DFT results

Formula  Space group  System  Method  Result  experiment
tetragonal Ag₂BaO₂  I4₁/amd  (110) biaxial strain, ε = +1%  DFT-PBEsol  atomic volume 18 Å^3/atom  -
trigonal Al₂Nb₃Ti₃C₄  P3m1  -  DFT-PBE  DOS within ~0.4 eV of EF 0.337 states/eV per atom  -
orthorhombic Cd₂Mg₂S₃Se  Cmmm  (010) biaxial strain, ε = +2%  DFT-PBE  a 7.854 angstrom; b-axis length 10.76 angstrom; c-axis lattice parameter 3.925 angstrom; D_calc 4.493 g/cc; mean NN distance 2.681 angstrom; minimum first-shell distance around Cd 2.655 angstrom  -
rhombohedral Mo₂S₃Se  R3m  (0001) biaxial strain, ε = -1%  PBE+D3(BJ)  atomic volume 17 Å^3/atom  -
wurtzite gallium arsenide  P6₃mc  -  DFT-PBE  enthalpy of formation -0.4 eV atom⁻¹  GaAs (F-43m): formation enthalpy -71 kJ/mol, or -0.368 eV/atom (298 K)
hexagonal NbTaP₂  P-6m2  -  DFT-PBE  enthalpy of formation -0.6 eV atom⁻¹  -
trigonal SnSi₅C₆  P3m1  (10-10) biaxial strain, ε = +1.5%  DFT-r2SCAN  E_strain 7.792 meV/atom; average in-plane stress (tensile positive) 7.334 GPa  -
Zn2STe  P3m1  -  revPBE  harmonic mean of the directional hole effective masses 0.267 m0  -
tetragonal Zr₂SiN₄  I-42d  -  HSE06@PBE  computed minimum vertical band gap 2.794 eV  -
hexagonal K₃P (potassium phosphide)  P6₃/mmc  -  PW91  enthalpy of formation -0.4 eV atom⁻¹  -
Heusler MnCo₂Si  Fm-3m  -  PET-OMat-S (machine-learned potential)  lowest zone-center optical phonon frequency (negative if imaginary) 241.9 cm-1  -
cubic Co₄NbTa  F-43m  ferromagnetic order  SCAN  total magnetic moment per atom 1.0 μB per atom  -